[DFT-PBEsol] cubic GaAs, biaxially strained by +1% in the (110) plane (remark: doubtful: the gap is so narrow that the bands may be inverted): reciprocal of the direction-averaged inverse hole effective mass = 0.046 m_e [measured: unstrained GaAs (F-43m): hole mass 0.45 m_e (valence band mass)]
[DFT (r2SCAN)] GeO2 in Cc (remark: doubtful): reciprocal of the direction-averaged inverse hole effective mass = 4.978 m_e
[DFT-PBEsol] ordered Ba0.5Ca0.5ZrO3 in Amm2 (remark: doubtful): reciprocal of the direction-averaged inverse hole effective mass = 1.829 m_e
[r2SCAN+rVV10] demicheleite-(I) (BiSI), ε_[100] = -4.5%, uniaxial: reciprocal of the direction-averaged inverse hole effective mass = 1.611 m_e, strain energy Es = 6.804 meV/atom, tension-positive uniaxial stress = -1.506 GPa